DFT results

At the GGA-PBEsol level, PbCdSeTe (R3m) (at 2 GPa) shows a length of lattice vector a of 4.227 Å, a c lattice constant of 20.57 Å, a mass density of 8.235 g/cm³ and a ⟨dNN⟩ of 2.907 Å.
At the GGA-PBE level, Ti3VO8 (Cmmm, orthorhombic) (initial structure: Cmmm, form 1) shows a calculated Eg of 0.00 eV.
At the r2SCAN meta-GGA level, Cu3Au-type TiZn3 shows a compression modulus of 113 GPa.
According to SevenNet-l3i5 (machine-learned potential), In2GaAlSb4 (P-4m2, tetragonal) has a polycrystalline shear modulus in the Voigt-Reuss-Hill approximation of 14.78 GPa, a VRH-averaged elastic modulus E of 38.97 GPa, a c11 of 60.12 GPa, a c12 of 21.03 GPa, a c13 of 27.60 GPa and a c33 of 49.13 GPa.
According to DFT-LDA, In5GaN6 (P31m) has a length of lattice vector a of 5.972 Å, a c lattice constant of 5.576 Å, a mass density of 7.017 g/cm³ and a ⟨dNN⟩ of 2.050 Å.
According to DFT-LDA, MoV3O8 (Cm, monoclinic) has a density of states within about 0.4 eV of the Fermi energy of 0.419 states/eV per atom.
At the rev-vdW-DF2 level, MoW3Te8 (Imm2, orthorhombic) shows a first-shell Te bond distance (max.) of 2.737 Å.
At the PET-OMAD-S (machine-learned potential) level, Y2ScInN4 (Cm, monoclinic) (biaxial ε∥ = +1%, (001) plane) shows an E_strained − E_unstrained of 2.525 meV atom⁻¹ and an avg. in-plane stress (+ = tension) of 3.033 GPa.